We ran LAK on r2SCAN geometries on an O atom (bonded to 2 In and 1 Zn; to 3 In and 1 Zn without the defect; 3.26 Å from the defect) at an O vacancy holding one H (charge +1; as H on metal; the missing O was bonded to 3 In; nearest metals In at 2.1 Å, In at 2.3 Å, In at 2.5 Å, Zn at 3.4 Å and In at 3.5 Å) in In-Ga-Zn oxide (amorphous, 5:1:6 metal atomic ratio) (remark: such values missed their lab check; a learned potential made the glass) and found that its oxygen-17 quadrupolar coupling C_Q is 0.84 MHz. We ran r2SCAN on an O atom (bonded to 2 In and 2 Ga at 1.84 to 2.38 Å) in amorphous ternary oxide containing indium and gallium in a mole ratio of 1 to 2 (pristine, quenched model 8) (remark: such values missed their lab check; a learned potential made the glass) and found that its oxygen-17 quadrupolar coupling C_Q is 3.59 MHz and its electric-field-gradient (EFG) asymmetry η is 0.82. When an O atom (bonded to 1 In and 2 Ga; 2.33 Å from the defect) at an O vacancy (charge +2; the missing O was bonded to 4 In; nearest metals In at 2.2 Å, In at 2.4 Å, In at 2.6 Å, Ga at 2.7 Å and In at 2.8 Å) in In-Ga-Zn oxide (amorphous, 2:3:1 metal atomic ratio) is calculated with HSE06 on r2SCAN geometries (remark: such values missed their lab check; a learned potential made the glass), the oxygen-17 quadrupolar coupling C_Q is 4.72 MHz. We ran LAK on r2SCAN geometries on an O atom (bonded to 1 In and 2 Ga; 3.70 Å from the defect) at an O vacancy with one H 2.6 Å away (charge -1; as H on metal; the missing O was bonded to 2 In and 1 Ga; the metals nearest to the vacant site are Ga at 1.6 Å, In at 1.9 Å, In at 2.0 Å, Ga at 3.6 Å and In at 3.7 Å) in amorphous ternary oxide containing indium and gallium in a mole ratio of 1 to 1 (remark: such values missed their lab check; a learned potential made the glass; metals trap two of the electrons, and in HSE06 such forms are almost never as stable as charge +1) and found that its oxygen-17 quadrupolar coupling C_Q is 6.46 MHz. When an O atom (bonded to 2 Ga and 1 Zn at 1.85 to 1.99 Å) in amorphous ternary oxide containing gallium and zinc in a mole ratio of 1 to 1 (pristine, quenched model 5) is calculated with HSE06 on r2SCAN geometries (remark: such values missed their lab check; a learned potential made the glass), the oxygen-17 quadrupolar coupling C_Q is 5.23 MHz. We ran r2SCAN on an O atom (bonded to 1 Ga and 2 Zn; 3.33 Å from the defect) at an O vacancy (charge 0; the missing O was bonded to 4 Zn; nearest metals Zn at 1.6 Å, Zn at 1.9 Å, Zn at 1.9 Å, Zn at 3.0 Å and In at 3.6 Å) in In-Ga-Zn oxide (amorphous, 1:1:4 metal atomic ratio) (remark: such values missed their lab check; a learned potential made the glass) and found that its oxygen-17 quadrupolar coupling C_Q is 4.46 MHz and its electric-field-gradient (EFG) asymmetry η is 0.23. We ran r2SCAN on an O atom (bonded to 3 In and 1 Ga; 2.69 Å from the defect) at an O vacancy with one H 2.3 Å away (charge -1; as H on metal; the missing O was bonded to 1 In and 2 Ga; the metals nearest to the vacant site are Ga at 1.7 Å, In at 1.7 Å, Ga at 2.2 Å, Zn at 3.2 Å and In at 3.2 Å) in In-Ga-Zn oxide (amorphous, 2:1:1 metal atomic ratio) (remark: such values missed their lab check; a learned potential made the glass; it may ionize in a larger cell; metals trap two of the electrons, and in HSE06 such forms are almost never as stable as charge +1) and found that its oxygen-17 quadrupolar coupling C_Q is 3.44 MHz and its electric-field-gradient (EFG) asymmetry η is 0.77. We ran r2SCAN on an O atom (bonded to 3 In; 2.54 Å from the defect) at an O vacancy (charge +2; the missing O was bonded to 2 In and 2 Ga; nearest metals Ga at 2.3 Å, In at 2.3 Å, Ga at 2.4 Å, In at 2.6 Å and Ga at 3.4 Å) in amorphous ternary oxide containing indium and gallium in a mole ratio of 3 to 1 (remark: such values missed their lab check; a learned potential made the glass; includes a lasting rearrangement of the glass) and found that its oxygen-17 quadrupolar coupling C_Q is 4.62 MHz and its electric-field-gradient (EFG) asymmetry η is 0.43. When an O atom (bonded to 3 Ga; 3.95 Å from the defect) at interstitial H (charge +1; as a hydroxyl; nearest metals Ga at 2.4 Å, Ga at 2.5 Å, Ga at 3.0 Å, Ga at 3.1 Å and Ga at 3.2 Å) in Ga2O3 in the amorphous phase is calculated with HSE06 on r2SCAN geometries (remark: such values missed their lab check; a learned potential made the glass), the oxygen-17 quadrupolar coupling C_Q is 7.25 MHz. When an O atom (bonded to 3 Ga; 3.98 Å from the defect) at an O vacancy holding two H (charge +2; as one H on metal and a hydroxyl; the missing O was bonded to 3 Ga; nearest metals Ga at 1.8 Å, Ga at 2.0 Å, Ga at 2.2 Å, Ga at 3.1 Å and Zn at 3.6 Å) in amorphous Ga-Zn oxide (Ga:Zn = 5:1) is calculated with HSE06 on r2SCAN geometries (remark: such values missed their lab check; a learned potential made the glass), the oxygen-17 quadrupolar coupling C_Q is 5.30 MHz. We ran r2SCAN on an O atom (bonded to 3 In and 1 Zn; 2.43 Å from the defect) at an O vacancy with one H 4.6 Å away (charge -1; as H on metal; the missing O was bonded to 3 In and 1 Zn; the metals nearest to the vacant site are In at 1.7 Å, In at 2.3 Å, In at 2.5 Å, In at 2.5 Å and Zn at 3.5 Å) in amorphous In-Zn oxide (In:Zn = 1:1) (remark: such values missed their lab check; a learned potential made the glass; it may ionize in a larger cell; metals trap two of the electrons, and in HSE06 such forms are almost never as stable as charge +1) and found that its oxygen-17 quadrupolar coupling C_Q is -1.40 MHz and its electric-field-gradient (EFG) asymmetry η is 0.37. When an O atom (of a hydroxyl; neighbours Ga at 1.84 Å (which has 4 O), In at 2.10 Å (6 O); H at 0.987 Å; 0.99 Å from the defect) at interstitial H (charge -1; as a hydroxyl; nearest metals Ga at 2.2 Å, In at 2.6 Å, Ga at 2.8 Å, Ga at 2.8 Å and Ga at 3.1 Å) in amorphous ternary oxide containing indium and gallium in a mole ratio of 1 to 5 is calculated with HSE06 on r2SCAN geometries (remark: such values missed their lab check; a learned potential made the glass; metals trap two of the electrons, and in HSE06 such forms are almost never as stable as charge +1; includes a lasting rearrangement of the glass), the oxygen-17 quadrupolar coupling C_Q is 5.81 MHz and the electric-field-gradient (EFG) asymmetry η is 0.67. We ran LAK on r2SCAN geometries on an O atom (bonded to 4 In; 2.38 Å from the defect) at an O vacancy (charge +2; the missing O was bonded to 4 In; nearest metals In at 2.1 Å, In at 2.2 Å, In at 2.4 Å, In at 2.7 Å and In at 3.2 Å) in amorphous ternary oxide containing indium and gallium in a mole ratio of 2 to 1 (remark: such values missed their lab check; a learned potential made the glass) and found that its oxygen-17 quadrupolar coupling C_Q is 1.67 MHz. We ran HSE06 on r2SCAN geometries on an O atom (bonded to 1 Ga and 3 Zn; 3.45 Å from the defect) at interstitial H (charge -1; as H on metal; nearest metals Zn at 1.7 Å, Ga at 1.7 Å, Zn at 2.5 Å, Zn at 2.9 Å and Zn at 3.1 Å) in In-Ga-Zn oxide (amorphous, 1:3:6 metal atomic ratio) (remark: such values missed their lab check; a learned potential made the glass; usually not the lowest form at this charge) and found that its oxygen-17 quadrupolar coupling C_Q is 2.77 MHz. When an O atom (bonded to 2 Ga and 2 Zn; to 1 Ga and 2 Zn without the defect; 2.50 Å from the defect) at an O vacancy (charge 0; the missing O was bonded to 2 Ga and 1 Zn; nearest metals Zn at 1.5 Å, Ga at 1.9 Å, Ga at 2.4 Å, Zn at 3.2 Å and Zn at 3.4 Å) in amorphous Ga-Zn oxide (Ga:Zn = 1:2) is calculated with r2SCAN (remark: such values missed their lab check; a learned potential made the glass), the oxygen-17 quadrupolar coupling C_Q is -3.91 MHz and the electric-field-gradient (EFG) asymmetry η is 0.84. When an O atom (bonded to 2 Ga and 2 Zn at 1.87 to 2.17 Å) in amorphous Ga-Zn oxide (Ga:Zn = 2:1) (defect-free, quenched sample 5) is calculated with r2SCAN (remark: such values missed their lab check; a learned potential made the glass), the oxygen-17 quadrupolar coupling C_Q is -4.45 MHz and the electric-field-gradient (EFG) asymmetry η is 0.17.